Computed values

Task: estimate the r2SCAN result for an In atom (bonded to 5 O; 2.68 Å from the defect) at interstitial H (charge -1; as a hydroxyl; nearest metals Zn at 2.5 Å, In at 2.7 Å, In at 2.9 Å, In at 2.9 Å and In at 3.1 Å) in a-In-Zn-O (cation ratio In:Zn = 5:1) (remark: not checked against measurements; a learned potential made the glass; it may ionize in a larger cell; metals trap two of the electrons, and in HSE06 such forms are almost never as stable as charge +1; includes a lasting rearrangement of the glass; without the cell's charged background, about 0.2 eV higher per unit of positive charge; with the core hole its sign may differ).
Answer: initial-state In 1s binding-energy shift (relative to its element's mean in the defect-free film) -0.38 eV and initial-state In 1s binding-energy shift (relative to the same atom without the defect) -0.15 eV

Q: What does r2SCAN give for an In atom (bonded to 5 O; 3.25 Å from the defect) at interstitial H (charge -1; as a hydroxyl; nearest metals In at 2.6 Å, In at 2.7 Å, In at 2.7 Å, In at 2.8 Å and In at 2.9 Å) in In2O3 in the amorphous phase (remark: not checked against measurements; a learned potential made the glass; it may ionize in a larger cell; metals trap two of the electrons, and in HSE06 such forms are almost never as stable as charge +1; includes a lasting rearrangement of the glass; without the cell's charged background, about 0.2 eV higher per unit of positive charge; with the core hole its sign may differ)?
A: The initial-state In 1s binding-energy shift (relative to its element's mean in the defect-free film) is -0.14 eV and the initial-state In 1s binding-energy shift (relative to the same atom without the defect) is -0.01 eV.